Calculated properties

## trigonal Ti-Mo-Nb-Co compound TiMoNb<sub>2</sub>Co<sub>8</sub> (space group P3m1)
DFT (PBEsol) results
ΔE<sub>f</sub>: -0.18 eV per atom

## monoclinic Co<sub>3</sub>PdGeSi<sub>3</sub> (space group Pm)
revPBE results
ΔE<sub>f</sub>: -0.37 eV per atom

## orthorhombic In<sub>4</sub>PAs<sub>3</sub> (space group Pmm2)
DFT-LDA results
ΔE<sub>f</sub>: -0.21 eV per atom

## cubic barium bismuth tantalum selenide (Ba<sub>2</sub>BiTaSe<sub>6</sub>) (space group Fm-3m)
DFT-LDA results
remark: doubtful: it includes the strain energy of another functional's geometry
ΔE<sub>f</sub>: -0.99 eV per atom

## cubic SnSiO<sub>4</sub> (space group F-43m)
revPBE results
ΔE<sub>f</sub>: -1.62 eV per atom

## tetragonal YNbO<sub>4</sub> (yttrium niobate) (space group I4<sub>1</sub>md)
DFT (PBE) results
ΔE<sub>f</sub>: -3.10 eV per atom

## cubic BTO
r2SCAN+rVV10 results
ΔE<sub>f</sub>: -3.49 eV per atom
expt.: BaTiO3 (P4mm): formation enthalpy -1659.8 kJ/mol (298 K)

## trigonal Ga<sub>4</sub>SeS<sub>3</sub> (space group P3m1)
rSCAN results
remark: doubtful: it includes the strain energy of another functional's geometry
ΔE<sub>f</sub>: -0.76 eV per atom

## orthorhombic Ni-Pd-Sn compound Ni<sub>3</sub>Pd<sub>3</sub>Sn<sub>2</sub> (space group Pmm2)
DFT-LDA results
remark: doubtful: it includes the strain energy of another functional's geometry
ΔE<sub>f</sub>: -0.32 eV per atom

## trigonal silver scandium oxide (AgScO<sub>2</sub>) (space group P3m1)
DFT-LDA results
ΔE<sub>f</sub>: -2.11 eV per atom

## orthorhombic zinc molybdenum nitride (Zn<sub>3</sub>MoN<sub>4</sub>) (space group Pmc2<sub>1</sub>)
WC results
ΔE<sub>f</sub>: -0.31 eV per atom

## CdHgSTe (space group Pmm2)
PET-MAD-S 1.6 (machine-learned potential) results
ΔE<sub>f</sub>: -0.42 eV per atom